At the r²SCAN, quasi-harmonic to first order level, olivine-type LiScSiO₄ shows a mean linear thermal expansion coefficient at room temperature from r2SCAN of 11.0 ppm/K, a mean α_L (r²SCAN, 300–1000 K) of 12.9 ppm/K, a mode-averaged Grüneisen parameter at room temperature calculated with the r²SCAN functional of 1.354 and a thermal pressure coefficient αK_T at room temperature calculated with r²SCAN of 3.60 MPa/K.
At the r²SCAN, quasi-harmonic to first order level, L11 NiCu (R-3m) shows a mean linear thermal expansion coefficient at room temperature from r2SCAN of 12.7 ppm/K, a mean α_L (r²SCAN, 300–1000 K) of 13.7 ppm/K, a mode-averaged Grüneisen parameter at room temperature calculated with the r²SCAN functional of 1.98 and a thermal pressure coefficient αK_T at room temperature calculated with r²SCAN of 7.12 MPa/K.
At the r²SCAN, quasi-harmonic to first order level, permingeatite (Cu₃SbSe₄) shows a mean linear thermal expansion coefficient at room temperature from r2SCAN of 11.0 ppm/K, a mean α_L (r²SCAN, 300–1000 K) of 11.8 ppm/K, a mode-averaged Grüneisen parameter at room temperature calculated with the r²SCAN functional of 1.19 and a thermal pressure coefficient αK_T at room temperature calculated with r²SCAN of 2.10 MPa/K. As measured, it has a linear thermal expansion coefficient of 12.4 10⁻⁶/K (300 K).
According to r²SCAN, quasi-harmonic to first order, LaNi₂P₂ (I4/mmm) (remark: relaxed again to a c axis 9% longer than its try's) has a mean linear thermal expansion coefficient at room temperature from r2SCAN of 8.3 ppm/K, a mean α_L (r²SCAN, 300–1000 K) of 9.2 ppm/K, a mode-averaged Grüneisen parameter at room temperature calculated with the r²SCAN functional of 1.051 and a thermal pressure coefficient αK_T at room temperature calculated with r²SCAN of 2.52 MPa/K.
At the r²SCAN, quasi-harmonic to first order level, spinel Cu2GeO4 (I41/amd) shows a mean linear thermal expansion coefficient at room temperature from r2SCAN of 8.7 ppm/K, a mean α_L (r²SCAN, 300–1000 K) of 9.4 ppm/K, a mode-averaged Grüneisen parameter at room temperature calculated with the r²SCAN functional of 0.59 and a thermal pressure coefficient αK_T at room temperature calculated with r²SCAN of 1.71 MPa/K.
According to r²SCAN, quasi-harmonic to first order, Fe2VAl (Fm-3m) has a mean linear thermal expansion coefficient at room temperature from r2SCAN of 6.6 ppm/K, a mean α_L (r²SCAN, 300–1000 K) of 7.4 ppm/K, a mode-averaged Grüneisen parameter at room temperature calculated with the r²SCAN functional of 1.51 and a thermal pressure coefficient αK_T at room temperature calculated with r²SCAN of 4.66 MPa/K.
At the r²SCAN+rVV10, quasi-harmonic to first order level, monoclinic Bi₂O₃ shows a mean linear thermal expansion coefficient at room temperature from r2SCAN of 9.5 ppm/K, a mean α_L (r²SCAN, 300–1000 K) of 9.8 ppm/K, a mode-averaged Grüneisen parameter at room temperature calculated with the r²SCAN functional of 0.81 and a thermal pressure coefficient αK_T at room temperature calculated with r²SCAN of 1.77 MPa/K. Measurements on Bi2O3 (P21/c) find a linear thermal expansion coefficient of 14 10⁻⁶/K (α, 298 to 1003 K, mean).
At the r²SCAN, quasi-harmonic to first order level, 2H delafossite AgCoO₂ shows a mean linear thermal expansion coefficient at room temperature from r2SCAN of 6.5 ppm/K, a mean α_L (r²SCAN, 300–1000 K) of 8.0 ppm/K, a mode-averaged Grüneisen parameter at room temperature calculated with the r²SCAN functional of 1.25, a thermal pressure coefficient αK_T at room temperature calculated with r²SCAN of 3.52 MPa/K, a linear thermal expansion coefficient along the a axis at room temperature (r2SCAN) of 7.2 ppm/K and a r2SCAN b-axis CTE at room temperature of 7.2 ppm/K.
According to r²SCAN, quasi-harmonic to first order, UCoNi (Imma) has a mean linear thermal expansion coefficient at room temperature from r2SCAN of 14.1 ppm/K, a mean α_L (r²SCAN, 300–1000 K) of 14.5 ppm/K, a mode-averaged Grüneisen parameter at room temperature calculated with the r²SCAN functional of 2.04 and a thermal pressure coefficient αK_T at room temperature calculated with r²SCAN of 5.89 MPa/K.
According to r²SCAN, quasi-harmonic to first order, MnSn2 (I4/mcm) has a mean linear thermal expansion coefficient at room temperature from r2SCAN of 24.4 ppm/K, a mode-averaged Grüneisen parameter at room temperature calculated with the r²SCAN functional of 2.06 and a thermal pressure coefficient αK_T at room temperature calculated with r²SCAN of 3.94 MPa/K.
At the r²SCAN, quasi-harmonic to first order level, chalcopyrite CuAlS₂ shows a mean linear thermal expansion coefficient at room temperature from r2SCAN of 8.3 ppm/K, a mean α_L (r²SCAN, 300–1000 K) of 9.4 ppm/K, a mode-averaged Grüneisen parameter at room temperature calculated with the r²SCAN functional of 1.106 and a thermal pressure coefficient αK_T at room temperature calculated with r²SCAN of 2.15 MPa/K.
According to r²SCAN, quasi-harmonic to first order, Sm (Fm3̄m) has a mean linear thermal expansion coefficient at room temperature from r2SCAN of 7.83 ppm/K, a mean α_L (r²SCAN, 300–1000 K) of 8.4 ppm/K, a mode-averaged Grüneisen parameter at room temperature calculated with the r²SCAN functional of 0.66 and a thermal pressure coefficient αK_T at room temperature calculated with r²SCAN of 0.83 MPa/K. As measured, Sm (R-3m) has a Grüneisen parameter of 0.6. As measured, Sm (Sm-type, R-3m) has a linear thermal expansion coefficient of 12.7 10⁻⁶/K (polycrystal, 298 K).